DFT results

We ran RPA+ on r2SCAN's orbitals on H_{i} migration in bulk 2H-tungsten disulphide (charge state -1) (remark: r2SCAN's barrier changed by -0.10 eV from the smaller supercell to the larger, so it may not be converged in the cell's size; this method missed its lab check) and found that its hopping barrier within the (0 0 1) plane is 0.47 eV.

We ran r2SCAN+rVV10 with HSE06 band edges on H in an interstitial position in SrLaAgSe2S in Cmcm, No. 63 and found that its charge-state transition level (+1/-1) referenced to the VBM is 1.34 eV and its charge-state transition level (+1/-1) under the CBM is 0.97 eV.

When the (21-30) surface plane of beta-copper thiocyanate in P6_3mc, No. 186 (CuSCN termination above CuSCN, from the bulk band edges) is calculated with DFT (r2SCAN), the electron affinity χ is 2.96 eV.

When a neutral Ag monovacancy in silver plutonium fluoride (AgPuF6) in R-3, No. 148 (Ag-rich) is calculated with DFT (r2SCAN), the formation energy E_f is 1.81 eV.